Computed values

[r²SCAN] Al-doped a-Ti0.62(Si,Ge)0.38/Si0.5Ge0.5 interface (sample 4, dopant on Si site 4 of the film, next to 6 Ti, 2 Ge and 2 Si): volume added by the dopant = 1.81 Å³, energy left once the dopant is taken out = -0.00010 eV, volume change left once the dopant is taken out, in size = 0.0094 Å³
[r²SCAN] C-substituted (11-22) grain boundary of Ru (small-volume site): excess volume = 0.655 Å, specific resistance = 0.896 fΩ m²
[r²SCAN] Ru (11-22) GB with V_Ru (loose site) + V_Ru (tight site): segregation energy per defect = -1.72 eV, boundary energy = 2.248 J/m², excess volume = 0.338 Å, specific resistance = 0.612 fΩ m²
[r2SCAN (VASP, relaxed)] S in a void of the film (site 2, with 1 Ti and 4 Si as neighbours) at a contact of amorphous Ti0.50Si0.50 on Si, sample 1: segregation energy from the bulk = -2.53 eV, shift of the electron barrier = 0.057 eV, volume added by the dopant = 9.43 Å³
[a tunnelling model on HSE06 + spin-orbit coupling] Ga replacing Ge at site 6 of an amorphous Ti0.33(Si,Ge)0.67 film in contact with Si0.5Ge0.5 (sample 3, coordination: 3 Ti, 1 Ge, 2 Si): log10 of the contact resistivity in Ω cm² = -8.78
[HSE06 (our DFT code, unrelaxed)] substitutional B on Si site 4 (3 Ti and 3 Si neighbors) in layer 2 of the a-Ti0.50Si0.50/Si interface (sample 14): segregation energy from the bulk = -0.88 eV, shift of the electron barrier = 0.126 eV
[the mean of r2SCAN and BEEF-vdW] O/Au/Ag/Au(111) at +2% strain: O adsorption energy at 1/4 ML = -0.18 eV, upright O vibration at 1/4 ML = 324 cm⁻¹, energy of swapping the top two layers under oxygen = -0.001 eV/atom
[HSE06 (CP2K, on relaxed structures, force limit: 0.06, spin orbit: False, test path: True)] gallium atom moving along the Si⁰–Si³⁺–O pathway in model A of the interface between (110) silicon and SiO2 (entry 34, with Si–Si distance 2.42 Å and Si–O–Si angle 143°): migration barrier = 1.67 eV
[BEEF-vdW (Quantum ESPRESSO, free layers: 2, k points: 12, layers: 4)] oxygen on a monolayer of Zr on Hf(0001) at +0.7% strain: O adsorption energy from 1/2 to 1 ML = -5.01 eV
[HSE06 + spin-orbit coupling] As-on-Ge substitutional defect with 6 Ti and 1 Ge neighbours in the amorphous Ti0.50(Si,Ge)0.50 overlayer on Si0.5Ge0.5 (contact sample 9, site 8): segregation energy from the bulk = -1.54 eV, shift of the electron barrier = 0.044 eV
[LDA (CP2K, on a learned potential's structure)] (10-14) grain boundary in ruthenium doped interstitially with oxygen at position 1: specific resistance = 0.591 fΩ m²
[r2SCAN (VASP, relaxed, k points: 3)] As for Si in the film (site 23, with 7 Ti and 2 Si as neighbours) at a contact of amorphous Ti0.50Si0.50 on Si, wide sample 7: segregation energy from the bulk = -0.26 eV, shift of the electron barrier = 0.002 eV, volume added by the dopant = 3.22 Å³